Simulation summary

When Si-site Al (Al_Si) in alpha-quartz SiO₂ (space group P3₂21) (charge 0, spin 1/2, about C1 symmetry, nucleus: Si with 4 O at 1.59 to 1.67 Å, 1.67 Å from the atom with the most spin) is calculated with DD-PBE0 on HSE06 geometries (remark: HSE06, which gave the structure, may spread the hole too far; the isotropic part lacks core polarization), the isotropic HFCC of ²⁹Si is 34.8 MHz and the ²⁹Si anisotropic HFCC A_aniso (A∥ = A_iso + 2A_aniso) is -0.84 MHz. We ran RPBE//rev-vdW-DF2 on the cleavage of one H atom from adsorbed CH₃NCH to form CH₃NC* and H* on the Sc/Si termination of ScSi(010) (axes chosen so that c < a < b) and found that its forward activation barrier from the adsorbed reactant is 0.82 eV.